Calculated properties

With PBEsol, we obtain for a (11$\bar{2}$0) slab of Co$_{3}$Ge$_{2}$ (cobalt germanide) in P$\bar{6}$m2, #187 (5.8 Å thick layer) a vacuum work function of 4.91 eV.
Calculations on a thin (100)-oriented layer of Ge1 Ni2 Si1 (approx. thickness 9 Å, Pd instead of the outermost Ge) with PBE+rVV10L yield a vacuum work function of 4.86 eV.
With r2SCAN, we obtain for a (1 0 0) slab of KNi$_{2}$Se$_{2}$ (potassium nickel selenide) in I4/mmm, #139 (3.9 Å thick layer) a vacuum work function of 4.47 eV.
Calculations on the (100) surface of ZnAuGe2 in Pmn21 (4.0 Å film) with PBE yield a vacuum work function of 4.15 eV.
With r2SCAN, we obtain for a thin (001)-oriented layer of lutetium monosulfide (with a thickness of about 11 Å) a vacuum work function of 2.56 eV.
With rev-vdW-DF2, we obtain for a (1 1 0) slab of IrCuAl$_{2}$ intermetallic in Cmme, #67 (6.5 Å thick layer) a vacuum work function of 5.06 eV.
Calculations on the (110) surface of rock-salt ScN in Fm-3m (14.2 Å film) with PBEsol yield a vacuum work function of 3.22 eV.
Calculations on a (1 1 0) slab of FeCoNi$_{2}$ intermetallic in Pmm2, #25 (4.1 Å thick layer) with r2SCAN yield a vacuum work function of 4.89 eV.